First-principles data

At the TM level, a F dopant on an O site (F_O) (next to 2 Ni and 1 Te) in NiTeO₄ (P2₁/c, monoclinic) (1 in 24) shows a total magnetic moment per cell of 0.926 μ_B and a highest spin magnetic moment among all atomic sites of 1.633 μ_B.

At the optB86b-vdW level, a Re dopant on a W site (Re_W) in sanmartinite (ZnWO₄) (1 in 4) shows a total magnetic moment per cell of 0.999 μ_B and a highest spin magnetic moment among all atomic sites of 0.628 μ_B.

According to r²SCAN+rVV10, a neutral N interstitial (Nᵢ) in Ca₃AsP₂ (P6̄2m, hexagonal) (36-atom cell) has a total magnetic moment per cell of 0.989 μ_B and a highest spin magnetic moment among all atomic sites of 0.187 μ_B.

At the TASK level, Ge substituting for Ga in Ga2Al4AsSb5 (Pmm2) (1 in 8) (remark: doubtful) shows a total magnetic moment per cell of 0.266 μ_B and a highest spin magnetic moment among all atomic sites of 0.038 μ_B.

At the SCAN0 level, a Sc dopant on a Zr site (Sc_Zr) (site 2 of 2) in Sr₂Zr₃O₈ (C2/m, monoclinic) (1 in 6) shows a total magnetic moment per cell of 1 μ_B and a highest spin magnetic moment among all atomic sites of 0.280 μ_B.

At the r²SCAN+rVV10 level, Co substituting for Cr in MgMnCr4Se8 (I-4m2) (1 in 8) shows a total magnetic moment per cell of 33 μ_B and a highest spin magnetic moment among all atomic sites of 4.338 μ_B.

According to OFR2, a neutral Mn-on-Si antisite defect (Mn_Si) in WMn₂Si (P4/mmm, tetragonal) (32-atom cell) (remark: doubtful: the moment doesn't fit the electron count, so bands are partly filled on this k-mesh) has a total magnetic moment per cell of 1.819 μ_B and a highest spin magnetic moment among all atomic sites of 2.235 μ_B.

According to HSE06, a neutral Pt-on-Mn antisite defect (Pt_Mn) in MnPt₄Pd₃ (I4/mmm, tetragonal) (32-atom cell) (remark: doubtful) has a total magnetic moment per cell of 24.59 μ_B.